low-density amorphous structure of InGaZnO₄ at 4.75 grams per cubic centimetre, O atom (bonded to 2 Ga and 1 Zn; 3.71 Å from the defect) at interstitial H (charge +1; as a hydroxyl; nearest metals Ga at 2.4 Å, In at 2.7 Å, Ga at 3.3 Å, Zn at 3.5 Å and Ga at 3.7 Å) by LAK on r2SCAN geometries (remark: such values missed their lab check; a learned potential made the glass) => ¹⁷O quadrupole coupling C_Q (eQV_zz/h) 4.92 MHz